Compound	Symmetry	System	Functional	E_f(defect) at E_F = (E_V + E_C)/2 for the most favorable chemical potentials [eV]	Interstitial formation energy at mid-gap (elemental reference) [eV]
In4Sc2O9	P-3c1, trigonal	O interstitial (O(i))	the study of a defect (r2SCAN, against HSE06's band edges)	2.91	1.81